Calculated properties

| Compound | Symmetry | Functional | Result |
|---|---|---|---|
| tetragonal InZn2Rh4Mg | P4/mmm, tetragonal | r2SCAN meta-GGA | 11 component of the elastic stiffness tensor in Voigt notation 285 GPa; 12 component of the elastic stiffness tensor in Voigt notation 89.9 GPa; 13 component of the elastic stiffness tensor in Voigt notation 133 GPa; 33 component of the elastic stiffness tensor in Voigt notation 246 GPa; 44 component of the elastic stiffness tensor in Voigt notation 96.1 GPa; 66 component of the elastic stiffness tensor in Voigt notation 54.6 GPa |
| ScNi2RhB | P4/mmm | r2SCAN meta-GGA | ΔHf -0.6 eV per atom |
| cubic Ga3CoY | Pm-3m, cubic | r2SCAN meta-GGA | mean Bader basin volume V_Bader of Y 14.7 Å³; mean Bader basin volume V_Bader of Co 14.7 Å³; mean Bader basin volume V_Bader of Ga 17.9 Å³ |
| monoclinic La4SiAsSe2 | P2/m, monoclinic | r2SCAN+rVV10 | worst-axis resistivity scaling figure of merit ρ0 × λ 31.2 ×10⁻¹⁶ Ω m² |
| triclinic MnAgO3 | P-1, triclinic | r2SCAN+U | d ln M/d ln V 0.57; bulk modulus (K) 141 GPa |
| orthorhombic In3MoNb12 | Pmmm, orthorhombic | r2SCAN meta-GGA | ΔHf -0.1 eV per atom |
| LiSrAcS3 | P21/m | HSE06 hybrid DFT | calculated band gap Eg 2.8 eV |
| VFeRh2 | P4/mmm | r2SCAN meta-GGA | V/N 13 Å^3/atom |
| trigonal Al2Ti4CN | P-3m1, trigonal | r2SCAN meta-GGA | absorption cross section per particle volume (C_abs/V) for a small sphere immersed in water, 400 to 700 nm 14 μm²/μm³; absorption cross section per particle volume (C_abs/V) for a small sphere immersed in water, 700 to 1350 nm 6.2 μm²/μm³ |
| hexagonal AlMgLa | P63/mmc, hexagonal | r2SCAN meta-GGA | ΔHf -0.3 eV per atom |
| SrLaCuTeS2 | Cmcm | r2SCAN+rVV10 | electron effective mass m* 0.80 m₀ |
| orthorhombic SnCuCo2Ge | Pmma, orthorhombic | r2SCAN meta-GGA | plasma frequency 4.39 eV; root-mean-square Fermi velocity 4.80 ×10⁵ m/s; ρλ 12.7 ×10⁻¹⁶ Ω m²; lowest Drude plasma frequency 3.11 eV; Drude plasma energy (maximum over directions) 6.02 eV; ρ0λ along the best axis 6.71 ×10⁻¹⁶ Ω m² |
| orthorhombic PtBaP2O7 | Pnma, orthorhombic | r2SCAN meta-GGA | occupation n_5p per Ba atom 6.0; mean energy of the filled barium 5p states measured from the valence band edge -13.09 eV; occupation n_5d per Pt atom 8.4; mean energy of the filled platinum 5d states measured from the valence band edge -3.06 eV; occupation n_3p per P atom 1.0; mean energy of the filled phosphorus 3p states measured from the valence band edge -7.89 eV |
| Tl2HgNpBr8 | P2/m | r2SCAN+U | mean Bader basin volume V_Bader of Tl 34.1 Å³; mean Bader basin volume V_Bader of Hg 25.6 Å³; mean Bader basin volume V_Bader of Np 19.7 Å³; mean Bader basin volume V_Bader of Br 40.7 Å³ |
| orthorhombic AlZr3Hf2 | Pmc21, orthorhombic | r2SCAN meta-GGA | ε″ (interband, 3 eV) 16; ε″ (interband, 5 eV) 7.6 |
| NaTaOCl4 | C2 | HSE06 hybrid DFT | calculated Eg^dir 4.10 eV; calculated band gap in the presence of spin-orbit coupling 3.99 eV; calculated minimum direct band gap with spin-orbit coupling 4.03 eV |